First-principles data

orthorhombic C4H3F2N [Pbca, orthorhombic] by rVV10 (remark: doubtful) → hole conductivity effective mass (directional harmonic mean) 2.869 m₀
monoclinic In2Ni2Na [C2/m, monoclinic], constrained to the SrNi2In2 lattice by PET-OMat-S (machine-learned potential) → compression modulus 33 GPa